Q: What does r2SCAN+rVV10 give for AlMe3 adsorbed on a free monolayer of MoS2, with one top S in 16 missing (not dissociated, surface concentration 0.72E14 cm-2)?
A: The adsorption-induced deformation energy of the surface is 0.00 eV, the adsorbate preparation energy is 0.09 eV, the adsorbate-slab interaction energy, excluding deformation energies is -0.74 eV and the nonlocal vdW term of the adsorption energy is -0.37 eV.